Q: What does HSE06-D3(BJ)//r2SCAN+rVV10 give for the reaction O-H* + AlHMe2 → O-AlMe2* + H2 (first ligand exchange) on α-cristobalite SiO$_2$(101) with a single-silanol surface concentration of 4.9 × 10¹⁴ cm⁻² (calculated in a cell of 1.63 square nanometers)?
A: The calculated HOMO–LUMO gap of the thin slab before reaction (including surface states) is 7.75 eV, the highest occupied level of the slab relative to the vacuum level before the reaction is -9.19 eV, the position of the initial slab's lowest empty electronic state relative to E$_{vac}$ is -1.44 eV, the calculated E$_{gap}$ (thin slab, incl. surface states, TS) is 6.18 eV, the calculated thin-slab band gap including surface states after the reaction and removal of any gaseous product is 5.61 eV and the vacuum-referenced highest occupied level of the reacted slab once any volatile product has desorbed is -7.12 eV.

Task: estimate the HSE06-D3(BJ)//r2SCAN+rVV10 result for the etch step (*N)2(*NH)Si(NH2) + HCl(g) → (*N)2(*NH)SiCl + NH3(g) (HCl replacing NH2) on a-Si$_3$N$_4$ with 4.3 NH$_2$/nm² and 4.3 NH/nm² (four-coordinate Si site, Si-N = 1.71/1.71/1.81/1.85 Å in the initial state, 1.71 Å bond dissociates, 1.16 nm² periodic cell) (remark: one patch of a glass that a learned potential made; one site of one small amorphous model; the saddle covers only a later part of the step; the surface is metastable, as it has a lower form).
Answer: calculated electronic gap of the thin slab model at the TS geometry, counting surface states 4.22 eV

Task: estimate the HSE06-D3(BJ)//r2SCAN+rVV10 result for the etch step (*Si)2(*SiCl)Si• + HF(g) → (*Si)2(*SiCl)SiF + H(g) (the dangling bond taking F from HF) on Si(100)-(2×1), with one Cl on each dimer atom (1.18 nm² cell) (remark: its k-points omit Γ, so the gap may be too wide).
Answer: calculated HOMO–LUMO gap of the thin slab before the step, including surface states 1.48 eV, highest occupied level of the slab relative to the vacuum level before reaction -6.25 eV, lowest unoccupied orbital energy of the initial slab on the absolute vacuum scale -4.78 eV, calculated thin-slab band gap including surface states after the reaction step and removal of any gaseous product 1.95 eV, vacuum-referenced energy of the slab's highest occupied state after reaction and desorption of any volatile product -6.59 eV and position of the slab's lowest empty electronic level after the step and loss of any gaseous product (vacuum level set to zero) -4.64 eV

Task: estimate the HSE06-D3(BJ)//r2SCAN+rVV10 result for the etch step (*Ge)SiI3 + I2(g) → *GeI + SiI4(g) (I2 breaking the last Si-Ge back bond) on hydrogen-terminated germanium (111) with one Ge-H bond per top-layer atom (computational cell spanning 1.25 nm² in the surface plane) (remark: its k-points omit Γ, so the gap may be too wide).
Answer: calculated HOMO–LUMO gap of the thin slab before the step, including surface states 1.82 eV, highest occupied level of the slab relative to the vacuum level before reaction -5.10 eV, lowest unoccupied orbital energy of the initial slab on the absolute vacuum scale -3.28 eV, calculated thin-slab band gap including surface states after the reaction step and removal of any gaseous product 1.82 eV, vacuum-referenced energy of the slab's highest occupied state after reaction and desorption of any volatile product -5.14 eV and position of the slab's lowest empty electronic level after the step and loss of any gaseous product (vacuum level set to zero) -3.32 eV

Task: estimate the HSE06-D3(BJ)//r2SCAN+rVV10 result for the reaction O-H* + BCl3 → O-BCl2* + HCl (first ligand exchange) on a-InGaZnO$_4$ (6.9 OH/nm²) (calculated in a cell of 1.16 square nanometers) (remark: one patch of a glass that a learned potential made).
Answer: calculated HOMO–LUMO gap of the thin slab before reaction (including surface states) 3.01 eV, highest occupied level of the slab relative to the vacuum level before the reaction -6.69 eV and position of the initial slab's lowest empty electronic state relative to E$_{vac}$ -3.68 eV

Task: estimate the HSE06-D3(BJ)//r2SCAN+rVV10 result for the etch step *SnF + *O + HF(g) + HF(g) → *SnF-F + *O-H + HF(g) (HF splitting its H-F bond over SnF and O, with a second HF as the proton's relay) on fluorinated rutile SnO2(110), with 4.7 terminal F and 4.7 bridging F per nm² (1.29 nm² cell) (remark: sensitive to the slab's thickness; the saddle covers only a later part of the step).
Answer: calculated electronic gap of the thin slab model at the TS geometry, counting surface states 3.22 eV

Task: estimate the HSE06-D3(BJ)//r2SCAN+rVV10 result for the etch step CF4(g) → CF3 (on 1 O) + F (on 2 Zn) (CF4 breaking its C-F bond) on pristine wurtzite ZnO(10-10) (computational cell spanning 1.34 nm² in the surface plane).
Answer: calculated HOMO–LUMO gap of the thin slab before the step, including surface states 2.51 eV, highest occupied level of the slab relative to the vacuum level before reaction -6.72 eV, lowest unoccupied orbital energy of the initial slab on the absolute vacuum scale -4.22 eV, calculated electronic gap of the thin slab model at the TS geometry, counting surface states 2.52 eV and calculated thin-slab band gap including surface states with the products adsorbed 2.54 eV

Task: estimate the HSE06-D3(BJ)//r2SCAN+rVV10 result for a neutral Y atom on Al's site in clean AlN(11-20) surface (calculated in a cell of 1.07 square nanometers) (remark: its k-points omit Γ, so the gap may be too wide).
Answer: calculated gap of the thin slab with its surface states (with Y in the top atomic layer) 4.17 eV, highest occupied level of the slab (with Y in the top atomic layer, relative to vacuum) -5.68 eV, lowest unoccupied level of the slab (with Y in the top atomic layer, relative to vacuum) -1.51 eV, calculated gap of the thin slab with its surface states (with Y in the second atomic layer) 4.44 eV, highest occupied level of the slab (with Y in the second atomic layer, relative to vacuum) -6.45 eV and lowest unoccupied level of the slab (with Y in the second atomic layer, relative to vacuum) -2.01 eV

Q: What does HSE06-D3(BJ)//r2SCAN+rVV10 give for the etch step (*Ge)(*Si)GeCl2 + HCl(g) → (*Si)GeCl3 + *GeH (HCl breaking the Ge-Ge back bond; once the site has reacted with 1 Cl2) on chlorine-passivated Si$_{0.5}$Ge$_{0.5}$(100)-2×1 surface with a single Cl bonded to every dimer atom (at the Ge that starts bonded to Cl at 2.18, Cl at 2.27, Si at 2.44 and Ge at 2.52 Å, whose 2.52 Å bond breaks, 1.22 nm² cell) (remark: includes the strain of a crowded layer; its k-points omit Γ, so the gap may be too wide; one random arrangement of the alloy)?
A: The calculated HOMO–LUMO gap of the thin slab before the step, including surface states is 1.84 eV, the highest occupied level of the slab relative to the vacuum level before reaction is -6.57 eV, the lowest unoccupied orbital energy of the initial slab on the absolute vacuum scale is -4.72 eV, the calculated electronic gap of the thin slab model at the TS geometry, counting surface states is 0.89 eV and the calculated thin-slab band gap including surface states with the products adsorbed is 2.06 eV.

Task: estimate the HSE06-D3(BJ)//r2SCAN+rVV10 result for the reaction Al (adatom) + In (top layer) → Al (top layer) + In (adatom) (incorporation of an adatom) on clean InP(110) (1.47 nm² cell) (remark: its k-points omit Γ, so the gap may be too wide).
Answer: calculated gap of the thin slab with its surface states (with Al as an adatom) 0.98 eV, highest occupied level of the slab (with Al as an adatom, relative to vacuum) -4.73 eV, lowest unoccupied level of the slab (with Al as an adatom, relative to vacuum) -3.75 eV, calculated gap of the thin slab with its surface states (with Al in the top layer, and the In atom that it displaced as an adatom nearby) 0.92 eV, highest occupied level of the slab (with Al in the top layer, and the In atom that it displaced as an adatom nearby, relative to vacuum) -4.42 eV and lowest unoccupied level of the slab (with Al in the top layer, and the In atom that it displaced as an adatom nearby, relative to vacuum) -3.50 eV

Q: What does HSE06-D3(BJ)//r2SCAN+rVV10 give for the etch step *Ga + *OH + HF(g) → *Ga-F + H2O(g) (HF turning OH into H2O) on hydroxylated β-Ga2O3(010), with 5.8 terminal OH and 5.8 bridging OH per nm² (computational cell spanning 1.37 nm² in the surface plane)?
A: The calculated HOMO–LUMO gap of the thin slab before the step, including surface states is 4.62 eV, the highest occupied level of the slab relative to the vacuum level before reaction is -7.80 eV, the lowest unoccupied orbital energy of the initial slab on the absolute vacuum scale is -3.17 eV, the calculated electronic gap of the thin slab model at the TS geometry, counting surface states is 4.64 eV, the calculated thin-slab band gap including surface states after the reaction step and removal of any gaseous product is 4.60 eV and the vacuum-referenced energy of the slab's highest occupied state after reaction and desorption of any volatile product is -8.15 eV.

Q: What does HSE06-D3(BJ)//r2SCAN+rVV10 give for the etch step *AlF + HCl(g) → *AlF-Cl + H (on 1 O) (HCl splitting its H-Cl bond) on amorphous Al2O3 with 7.2 F per nm² (at a site with one Al that starts bonded to F at 1.78, O at 1.80, O at 1.88, O at 1.88 and O at 1.88 Å, 1.11 nm² cell) (remark: a surface atom is also pulled from its site; one patch of a glass that a learned potential made; one site of one small amorphous model; the surface is metastable, as it has a lower form)?
A: The calculated thin-slab band gap including surface states with the products adsorbed is 5.51 eV.

Task: estimate the HSE06-D3(BJ)//r2SCAN+rVV10 result for the reaction O-H* + AlMe2Cl → O-AlMeCl* + CH4 (first ligand exchange) on hydroxylated monoclinic HfO2(-111), with 2.3 terminal OH and 2.3 bridging OH per nm² (calculated in a cell of 1.31 square nanometers).
Answer: calculated HOMO–LUMO gap of the thin slab before reaction (including surface states) 5.93 eV, highest occupied level of the slab relative to the vacuum level before the reaction -7.75 eV, position of the initial slab's lowest empty electronic state relative to E$_{vac}$ -1.82 eV, calculated E$_{gap}$ (thin slab, incl. surface states, TS) 4.91 eV, calculated thin-slab band gap including surface states after the reaction and removal of any gaseous product 5.87 eV and vacuum-referenced highest occupied level of the reacted slab once any volatile product has desorbed -7.83 eV

Task: estimate the r2SCAN+rVV10 result for the etch step *Ti + *OH + HBr(g) → *Ti-Br + H2O(g) (HBr turning OH into H2O; once the site has reacted with 1 HBr) on pristine anatase TiO$_2$(101) (computational cell spanning 1.16 nm² in the surface plane).
Answer: calculated HOMO–LUMO gap of the thin slab before the step, including surface states 2.00 eV, calculated electronic gap of the thin slab model at the TS geometry, counting surface states 2.01 eV and calculated thin-slab band gap including surface states after the reaction step and removal of any gaseous product 1.86 eV

Task: estimate the HSE06-D3(BJ)//r2SCAN+rVV10 result for the etch step *OH + *OH → *O + H2O(g) (H2O forming from OH and a neighbouring OH; once the site has reacted with 2 HCl) on pristine MgO(100) (computational cell spanning 1.41 nm² in the surface plane) (remark: the saddle covers only a later part of the step).
Answer: calculated electronic gap of the thin slab model at the TS geometry, counting surface states 4.10 eV

Task: estimate the HSE06-D3(BJ)//r2SCAN+rVV10 result for the etch step *NH2 + *NH → *N + NH3(g) (NH3 forming from NH2 and a neighbouring NH; once the site has reacted with 3 HF) on pristine GaN(10-10) (computational cell spanning 0.99 nm² in the surface plane).
Answer: calculated electronic gap of the thin slab model at the TS geometry, counting surface states 2.91 eV, calculated thin-slab band gap including surface states after the reaction step and removal of any gaseous product 2.67 eV, vacuum-referenced energy of the slab's highest occupied state after reaction and desorption of any volatile product -8.20 eV and position of the slab's lowest empty electronic level after the step and loss of any gaseous product (vacuum level set to zero) -5.54 eV

Task: estimate the HSE06-D3(BJ)//r2SCAN+rVV10 result for a neutral In atom on Si's site in H-passivated Si(110) (calculated in a cell of 1.25 square nanometers) (remark: its k-points omit Γ, so the gap may be too wide).
Answer: calculated gap of the thin slab with its surface states (with In in the top atomic layer, without that site's H) 1.85 eV, highest occupied level of the slab (with In in the top atomic layer, without that site's H, relative to vacuum) -5.12 eV and lowest unoccupied level of the slab (with In in the top atomic layer, without that site's H, relative to vacuum) -3.27 eV

Q: What does HSE06-D3(BJ)//r2SCAN+rVV10 give for the reaction N-AlMeCl* + H → N-AlCl(CH2)* + H2 (hydrogen abstraction by a radical; following N-H* + AlMe2Cl → N-AlMeCl* + CH4; the grafted Al is bonded to one N and one NH2 of the surface) on NH$_2$/H-terminated AlN(10-10) (one NH$_2$ per surface Al, one H per surface N) (calculated in a cell of 0.93 square nanometers)?
A: The calculated HOMO–LUMO gap of the thin slab before reaction (including surface states) is 4.94 eV, the highest occupied level of the slab relative to the vacuum level before the reaction is -6.44 eV, the position of the initial slab's lowest empty electronic state relative to E$_{vac}$ is -1.50 eV, the calculated E$_{gap}$ (thin slab, incl. surface states, TS) is 3.09 eV, the calculated thin-slab band gap including surface states after the reaction and removal of any gaseous product is 3.56 eV and the vacuum-referenced highest occupied level of the reacted slab once any volatile product has desorbed is -6.01 eV.

Task: estimate the HSE06-D3(BJ)//r2SCAN+rVV10 result for a neutral Si atom on Al's site in clean AlN(11-20) surface (calculated in a cell of 1.07 square nanometers) (remark: its k-points omit Γ, so the gap may be too wide; the reference has a trapped carrier, so it depends on that one's depth).
Answer: calculated gap of the thin slab with its surface states (with Si in the third atomic layer) 1.42 eV, highest occupied level of the slab (with Si in the third atomic layer, relative to vacuum) -3.61 eV, lowest unoccupied level of the slab (with Si in the third atomic layer, relative to vacuum) -2.19 eV, calculated gap of the thin slab with its surface states (with Si in the fifth atomic layer) 1.13 eV, highest occupied level of the slab (with Si in the fifth atomic layer, relative to vacuum) -3.38 eV and lowest unoccupied level of the slab (with Si in the fifth atomic layer, relative to vacuum) -2.25 eV